Calculated properties

Crystal, System, Theory, Remark, Thermochemical threshold E_th(0 K) [eV]
the gas-phase dissociative ionization e⁻ + BH(NMe2) → B(NMe2)⁺ + H + 2 e⁻, -, PBE0-D3(BJ)//ωB97X-D3(BJ), not checked against measurements, 11.30
gas-phase reaction e + TaClBr4 → TaClBr3 + Br⁺ + 2e, -, B2GP-PLYP-D3(BJ)//ωB97X-D3(BJ), not checked against measurements, 14.73
gas-phase dissociative electron attachment e⁻ + n-C3F7OCF=CF2 → CF2OCFCF2 + C2F5⁻, parent molecule: perfluoro(propyl vinyl ether), PBE0-D3(BJ)//ωB97X-D3(BJ), not checked against measurements, 1.97
the gas-phase dissociative electron attachment e⁻ + SiH3(tBu) → SiH3 + tBu⁻, -, PBE0-D3(BJ)//ωB97X-D3(BJ), not checked against measurements, 3.37
"dissociative electron ionisation of an isolated PH2I molecule into PH2⁺, atomic iodine and 2 outgoing electrons", -, r²SCAN-D4//ωB97X-D3(BJ), not checked against measurements, 12.24
gas-phase dissociative ionization e⁻ + SiMeCl3 → SiCl3 + CH3⁺ + 2 e⁻, -, ωB97M-V//ωB97X-D3(BJ), not checked against measurements, 13.81
gas-phase dissociative ionization e⁻ + AlMe(NEtMe) → Al(NEtMe)⁺ + CH3 + 2 e⁻, -, r²SCAN-D4//ωB97X-D3(BJ), not checked against measurements, 9.37
gas-phase reaction e + Pt(CO)3 → CO⁺ + Pt(CO)2 + 2e, -, r²SCAN-D4//ωB97X-D3(BJ), not checked against measurements, 15.06